bare Mo(110), C atom (bonded to 3 H and N; one of 2 alike) of intact adsorbed HNMe2, coverage 0.89 per nm² by PBEsol ΔSCF on r2SCAN+rVV10 geometries (remark: not checked against measurements) -> core-level C 1s binding-energy shift (relative to C bonded to 3 H and N in gaseous HNMe2, after adding the adsorbate-free surface's work function) -0.93 eV
adsorbate-free Ru (0001) facet, C atom (bonded to O and Ru, and to 3 Ru of the surface; one of 3 alike) of intact adsorbed tricarbonyl(1,3-cyclohexadiene)ruthenium, at a coverage of 0.99/nm² by r2SCAN ΔSCF on r2SCAN+rVV10 geometries (remark: not checked against measurements; at best metastable, as a reacted form is lower) -> core-level C 1s binding-energy shift (relative to C bonded to O and Ru in gaseous Ru(chd)(CO)3, after adding the adsorbate-free surface's work function) -2.60 eV, initial-state part of the C 1s shift (relative to C bonded to O and Ru in gaseous Ru(chd)(CO)3, after adding the adsorbate-free surface's work function) 0.55 eV, final-state (screening) part of the C 1s shift (relative to C bonded to O and Ru in gaseous Ru(chd)(CO)3, after adding the adsorbate-free surface's work function) -3.15 eV
amorphous Al2O3 with 7.2 OH per nm², C atom (bonded to 3 H and C) of intact adsorbed HNEtMe, coverage 0.90 per nm² by PBEsol ΔSCF on r2SCAN+rVV10 geometries (remark: not checked against measurements; one small patch, and a learned potential made the glass; the surface is metastable, as it has a lower form) -> core-level C 1s binding-energy shift (relative to C bonded to 3 H and C in gaseous HNEtMe) -0.05 eV
bare (100)-oriented silicon surface with asymmetric dimers in a primitive (2×2) pattern, C atom (in C4H10Al; bonded to 2 H, C and Al; one of 2 alike) of reacted AlEt3 (split into C4H10Al (on Si) and C2H5 (on Si)), at a coverage of 0.85/nm² by PBEsol ΔSCF on r2SCAN+rVV10 geometries (remark: not checked against measurements; other products may be lower) -> core-level C 1s binding-energy shift (relative to C bonded to 2 H, C and Al in gaseous AlEt3) -1.23 eV
adsorbate-free Ir (111) facet, C atom (bonded to H and 2 C, and to Ir of the surface; C-C 1.48 to 1.52 Å, C-surface Ir 2.12 Å; one of 3 alike) of intact adsorbed CpH, at a coverage of 0.98/nm² by r2SCAN ΔSCF on r2SCAN+rVV10 geometries (remark: not checked against measurements) -> core-level C 1s binding-energy shift (relative to C bonded to H and 2 C in gaseous CpH, 1.35 and 1.46 Å from its heavy neighbours, after adding the adsorbate-free surface's work function) -1.16 eV, initial-state part of the C 1s shift (relative to C bonded to H and 2 C in gaseous CpH, 1.35 and 1.46 Å from its heavy neighbours, after adding the adsorbate-free surface's work function) 1.96 eV, final-state (screening) part of the C 1s shift (relative to C bonded to H and 2 C in gaseous CpH, 1.35 and 1.46 Å from its heavy neighbours, after adding the adsorbate-free surface's work function) -3.12 eV
(101) surface of α-cristobalite SiO2 with a single-silanol density of 4.9 nm⁻², C atom (in C9H23HfN2O; bonded to 3 H and N; 3.0 Å above the adsorbate-free surface's top heavy atom) of the adsorbed product of the step O-Hf(NEtMe)3* + iPrOH → O-Hf(NEtMe)2(OiPr)* + HNEtMe (earlier: Hf(NEtMe)4 binds at O-H and loses NEtMe as HNEtMe), at a coverage of 0.61/nm² by PBEsol ΔSCF on r2SCAN+rVV10 geometries (remark: not checked against measurements; the product may have lower forms) -> core-level C 1s binding-energy shift (relative to C bonded to 3 H and N in gaseous Hf(NEtMe)4) 0.26 eV
bare m-HfO2(001) surface, C atom (bonded to H and 2 C; one of 5 alike) of intact adsorbed aniline, at a coverage of 0.95/nm² by r2SCAN ΔSCF on r2SCAN+rVV10 geometries (remark: not checked against measurements; the surface is metastable, as it has a lower form) -> core-level C 1s binding-energy shift (relative to C bonded to H and 2 C in gaseous aniline, 1.39 and 1.39 Å from its heavy neighbours) 0.24 eV, initial-state part of the C 1s shift (relative to C bonded to H and 2 C in gaseous aniline, 1.39 and 1.39 Å from its heavy neighbours) 1.21 eV, final-state (screening) part of the C 1s shift (relative to C bonded to H and 2 C in gaseous aniline, 1.39 and 1.39 Å from its heavy neighbours) -0.97 eV
β-Si3N4(0001) (6.0 NH2/nm², 6.0 NH/nm²), C atom (in CH3O3S, which has no bond to the surface; bonded to 3 H and S) of reacted MeSO3H (split into CH3O3S (with no bond to the surface) and H (on N)), at a coverage of 0.67/nm² by r2SCAN ΔSCF on r2SCAN+rVV10 geometries (remark: not checked against measurements; other products may be lower) -> core-level C 1s binding-energy shift (relative to C bonded to 3 H and S in gaseous MeSO3H) -2.58 eV, initial-state part of the C 1s shift (relative to C bonded to 3 H and S in gaseous MeSO3H) -1.62 eV, final-state (screening) part of the C 1s shift (relative to C bonded to 3 H and S in gaseous MeSO3H) -0.96 eV
bare TiSi2 (001) substrate (C54 phase), C atom (in C3H9Si; bonded to 3 H and Si; one of 2 alike) of reacted SiMe3Cl (split into C3H9Si (on Si and Ti) and Cl (on Ti)), at a coverage of 0.64/nm² by r2SCAN ΔSCF on r2SCAN+rVV10 geometries (remark: not checked against measurements; the thin slab distorts; the surface is metastable, as it has a lower form; other products may be lower) -> core-level C 1s binding-energy shift (relative to C bonded to 3 H and Si in gaseous SiMe3Cl, after adding the adsorbate-free surface's work function) -1.97 eV, initial-state part of the C 1s shift (relative to C bonded to 3 H and Si in gaseous SiMe3Cl, after adding the adsorbate-free surface's work function) 0.07 eV, final-state (screening) part of the C 1s shift (relative to C bonded to 3 H and Si in gaseous SiMe3Cl, after adding the adsorbate-free surface's work function) -2.04 eV
adsorbate-free CoSi2(111) cut to expose an intact Si-Co-Si sandwich layer, C atom (in CH3; bonded to 3 H, and to Si of the surface) of reacted AlMe2(OiPr) (split into C4H10AlO (on Co and Si) and CH3 (on Si)), at a coverage of 0.91/nm² by r2SCAN ΔSCF on r2SCAN+rVV10 geometries (remark: not checked against measurements; other products may be lower) -> core-level C 1s binding-energy shift (relative to C bonded to 3 H and Al in gaseous AlMe2(OiPr), after adding the adsorbate-free surface's work function) -0.84 eV, initial-state part of the C 1s shift (relative to C bonded to 3 H and Al in gaseous AlMe2(OiPr), after adding the adsorbate-free surface's work function) 1.71 eV, final-state (screening) part of the C 1s shift (relative to C bonded to 3 H and Al in gaseous AlMe2(OiPr), after adding the adsorbate-free surface's work function) -2.55 eV
bare, unpassivated (110) RuAl, C atom (in CH3; bonded to 3 H, and to 2 Ru of the surface) of reacted AlMe2(OiPr) (split into C4H10AlO (on Al and Ru) and CH3 (on Ru)), at a coverage of 1.00/nm² by RPBE ΔSCF on r2SCAN+rVV10 geometries (remark: not checked against measurements; other products may be lower) -> core-level C 1s binding-energy shift (relative to C bonded to 3 H and Al in gaseous AlMe2(OiPr), after adding the adsorbate-free surface's work function) -0.98 eV
4H-silicon carbide (P63mc), P_{Si}-H_{i}, 4H polytype, charge 0, on the Si site with 4 C at 1.89 to 1.90 Å, atom: C with 1 P at 1.84 Å and 3 Si at 1.89 to 1.92 Å, 1.8 Å from the defect by PBEsol ΔSCF on r2SCAN geometries (remark: such values missed their lab check) -> core-level C 1s binding-energy shift (relative to the same site in the perfect crystal) 0.51 eV, core-level C 1s binding-energy shift (relative to the mean over C's sites in the perfect crystal) 0.48 eV